Simulation summary

Task: estimate the r²SCAN result for Rb2NaMnF6 (100) in No. 139 (slab thickness = 5.9 Å).
Answer: calculated band gap 1.69 eV

Q: What does DFT-LDA give for Pt3S3TeSe2 in No. 8?
A: The calculated band gap is 0.00 eV.

Task: estimate the r²SCAN result for Ba3NbSn2O9 in P-3m1.
Answer: calculated band gap 0.00 eV

Q: What does r2SCAN+SOC give for the (001) surface of Mg4YAg in Pmma (22.9 Å film)?
A: The calculated band gap is 0.00 eV.